Computed values

transition-state theory on optB88-vdW//r²SCAN+rVV10 (no better than guessing on published processes) predicts that the initial uptake of MoCl5 after the inhibitor bis(dimethylamino)dimethylsilane (100 Pa; a layer with a one-molecule gap in each cell wherever it stays) on amorphous Si₃N₄ (4.3 NH₂ and 4.3 NH per nm²) relative to amorphous SiO₂ (4.1 OH per nm²) (precursor at 10 Pa) (remark: r2SCAN+rVV10 missed its lab check on sticking probabilities; first steps on ideal surfaces, not a film's selectivity; one patch of a glass that a learned potential made; the slab has a lower form; this approach missed its lab check on selectivity) has a log10 of the uptake selectivity for Si₃N₄ over SiO₂ (ratio of rates) at 250 °C of 4.1.